First-principles data

MACE-MPA-0 (machine-learned potential) run on MgCoPtIn (space group P4/mmm), (1,1) superlattice finished: energy of formation = -0.28 eV/atom
r²SCAN run on HfSb2 (space group P4/nmm) finished: energy of formation = -0.40 eV/atom
HSE run on YGa2Sb (space group P4/mmm) (remark: doubtful: it includes the strain energy of another functional's geometry) finished: energy of formation = -0.55 eV/atom
GGA-PBEsol run on Sb3TeS (space group P2/c), (2,2) superlattice finished: energy of formation = -0.07 eV/atom
rSCAN run on HfTiWAl2Ga (space group Cm), (1,1) superlattice (remark: doubtful: it includes the strain energy of another functional's geometry) finished: energy of formation = -0.35 eV/atom
GGA-PBEsol run on TiRh2 (space group C2/m) finished: energy of formation = -0.69 eV/atom
MS-B86bl run on HfVFeNi (space group P4mm) (remark: doubtful: it includes the strain energy of another functional's geometry) finished: energy of formation = -0.20 eV/atom
GGA-PBEsol run on Ca2CuZn4Ge3 (space group P-4m2) finished: energy of formation = -0.34 eV/atom